Simulation summary

When ZrO$_2$:Sr (Pca2₁, 3.12% cation-site substitution, 1.56% of O sites vacant for charge balance) ((001)-oriented film at -1% biaxial strain, single Zr$_{31}$SrO$_{63}$ special quasirandom structure, lowest unconstrained polarization-switching path found for 32 formula units) is calculated with HSE06 on r2SCAN+rVV10 geometries (remark: not checked against measurements), the polarisation switching barrier is 31.0 meV per formula unit.

When wurtzite AlN doped with 8.33% Sc on the cation sites (stress-free, single Al$_{44}$Sc$_4$N$_{48}$ special quasirandom structure, lowest-barrier path found without constraints for polarization reversal in 48 formula units) is calculated with r2SCAN (remark: not checked against measurements), the polarisation switching barrier is 79.6 meV per formula unit.

We ran r2SCAN+rVV10 on ZrO$_2$:Zn (Pca2₁, 9.38% cation-site substitution, 4.69% of O sites vacant for charge balance) (fully relaxed, one Zr$_{29}$Zn$_3$O$_{61}$ SQS, uniform shift-across (SA) switching path through Pbcm, O passing through the cation planes) (remark: not checked against measurements) and found that its polarisation switching barrier is 134.4 meV per formula unit, its ΔE(reversed − initial), same dopant site occupancy is 47.7 meV per formula unit and its half the switched polarization along c is 69.2 μC/cm².

When cation-codoped polar orthorhombic HfO$_2$ containing Al (3.12% of cation sites) and Nb (3.12% of cation sites) (stress-free, one SQS (Hf$_{30}$AlNbO$_{64}$), homogeneous switching, polar layers become spacers and spacers become polar) is calculated with PBEsol (remark: not checked against measurements), the polarisation switching barrier is 66.0 meV per formula unit, the ΔE(reversed − initial), same dopant site occupancy is -1.8 meV per formula unit and the half the switched polarization along c is 52.3 μC/cm².

When HfO$_2$ (polar orthorhombic, Pca2_1) co-doped with La on 6.25% and Gd on 6.25% of cation sites, with charge-compensating vacancies on 3.12% of the O sublattice (fully relaxed, one Hf$_{28}$La$_2$Gd$_2$O$_{62}$ SQS, uniform switching through the tetragonal P4_2/nmc structure) is calculated with r2SCAN (remark: not checked against measurements; includes an atom's hop to another site), the polarisation switching barrier is 31.5 meV per formula unit, the ΔE(reversed − initial), same dopant site occupancy is 5.4 meV per formula unit and the half the switched polarization along c is 36.3 μC/cm².

When cation-codoped polar orthorhombic ZrO$_2$ containing Lu (12.5% of cation sites) and Nb (12.5% of cation sites) (stress-free, one SQS (Zr$_{24}$Lu$_4$Nb$_4$O$_{64}$), homogeneous switching, polar layers become spacers and spacers become polar) is calculated with r2SCAN (remark: not checked against measurements; another path to the same state is lower), the polarisation switching barrier is 55.3 meV per formula unit.

When polar orthorhombic (Pca21) Hf0.5Zr0.5O2 ((001) film at +1% biaxial strain, one quasi-random Hf16Zr16O64 cell, uniform polarization reversal with oxygen crossing the cation planes, through Pbcm) is calculated with PBEsol (remark: not checked against measurements), the polarisation switching barrier is 154.8 meV per formula unit and the half the switched polarization along c is 68.0 μC/cm².

When wurtzite Ga$_{0.75}$Sc$_{0.25}$N doped with 8.33% Al on the cation sites (unstressed, one Ga$_{32}$Sc$_{12}$Al$_4$N$_{48}$ SQS, uniform polarity inversion across the flat-layer hexagonal state) is calculated with PBEsol (remark: not checked against measurements), the polarisation switching barrier is 231.8 meV per formula unit and the ΔE(reversed − initial), same dopant site occupancy is 0.1 meV per formula unit.

We ran HSE06 on r2SCAN+rVV10 geometries on Zr-alloyed polar Pca2₁ HfO$_2$ with Zr on 25% of cation sites (stress-free, one SQS (Hf$_{24}$Zr$_8$O$_{64}$), homogeneous switching, polar layers become spacers and spacers become polar) (remark: not checked against measurements; may be too low, as this method's own top may lie elsewhere; another path to the same state is lower) and found that its polarisation switching barrier is 49.4 meV per formula unit.

When Hf$_{0.5}$Zr$_{0.5}$O$_2$:Cd (Pca2₁, 6.25% cation-site substitution, 3.12% of O sites vacant for charge balance) (fully relaxed, one Hf$_{15}$Zr$_{15}$Cd$_2$O$_{62}$ SQS, uniform switching through the tetragonal P4_2/nmc structure) is calculated with r2SCAN+rVV10 (remark: not checked against measurements), the polarisation switching barrier is 47.1 meV per formula unit, the ΔE(reversed − initial), same dopant site occupancy is 31.4 meV per formula unit and the half the switched polarization along c is 45.3 μC/cm².

We ran HSE06 on r2SCAN+rVV10 geometries on ZrO$_2$:Ni (Pca2₁, 3.12% cation-site substitution, 1.56% of O sites vacant for charge balance) (fully relaxed, one Zr$_{31}$NiO$_{63}$ SQS, uniform shift-across (SA) switching path through Pbcm, O passing through the cation planes) (remark: not checked against measurements) and found that its polarisation switching barrier is 160.9 meV per formula unit.

We ran r2SCAN+rVV10 on polar orthorhombic (Pca21) Hf0.5Zr0.5O2 with Ca on 3.12% of the cation sites, compensating vacancies on 1.56% of the O sites and uncompensated vacancies on 1.56% of the O sites (stress-free, one quasi-random Zr16Hf15CaO62 cell, uniform polarization reversal through the tetragonal structure) (remark: not checked against measurements) and found that its polarisation switching barrier is 51.0 meV per formula unit, its ΔE(reversed − initial), same dopant site occupancy is 22.5 meV per formula unit and its half the switched polarization along c is 48.7 μC/cm².

When polar orthorhombic (Pca21) Hf0.5Zr0.5O2 with Y on 6.25% of the cation sites and compensating vacancies on 1.56% of the O sites ((001) film at -1% biaxial strain, one quasi-random Hf15Zr15Y2O63 cell, uniform polarization reversal through the tetragonal structure) is calculated with PBEsol (remark: not checked against measurements), the polarisation switching barrier is 42.3 meV per formula unit, the ΔE(reversed − initial), same dopant site occupancy is 15.8 meV per formula unit and the half the switched polarization along c is 51.9 μC/cm².

When wurtzite AlN doped with 41.7% Gd on the cation sites (unstressed, one Al$_{28}$Gd$_{20}$N$_{48}$ SQS, uniform polarity inversion across the flat-layer hexagonal state) is calculated with LDA (remark: not checked against measurements), the polarisation switching barrier is 170.9 meV per formula unit and the ΔE(reversed − initial), same dopant site occupancy is -9.4 meV per formula unit.

When polar orthorhombic (Pca21) ZrO2 with Lu on 12.5% of the cation sites and Ta on 12.5% of the cation sites (stress-free, one quasi-random Zr24Lu4Ta4O64 cell, uniform polarization reversal with the polar and spacer layers swapping roles) is calculated with r2SCAN+rVV10 (remark: not checked against measurements; another path to the same state is lower), the polarisation switching barrier is 83.4 meV per formula unit.

We ran PBEsol on HfO$_2$ in the polar orthorhombic Pca2_1 phase (+2% biaxially strained (001) film, homogeneous polarization reversal by polar/spacer layer interchange) (remark: not checked against measurements) and found that its polarisation switching barrier is 27.9 meV per formula unit and its half the switched polarization along c is 47.1 μC/cm².